Computed values

* Ce2Pt4ZnAl3 in P-4m2: PBEsol+SOC density of states within about 0.2 eV of the Fermi level 1.504 states/eV per atom, largest spin moment on one atom 0.474 μB, largest orbital moment on one atom, in size 0.374 μB
* Y4N2STeSe in P-1, P-1 site ordering, fraction of unlike pairs = 60%: HSE formation energy -2.00 eV per atom
* TlHF2 in R-3m: GGA-PBEsol lowest optical phonon at the zone centre (negative if imaginary) 77.83 cm⁻¹, mean electronic relative permittivity 2.469, long-wavelength refractive index (mean over directions) 1.571, birefringence (extraordinary less ordinary index) -0.031
* RuNiPtGa in F-43m, cell parameters taken from RuNiPtAl: LDA density of states within about 0.2 eV of the Fermi level 1.448 states/eV per atom, mean Fermi velocity 1.655 10⁵ m/s, largest spin moment on one atom 0.000 μB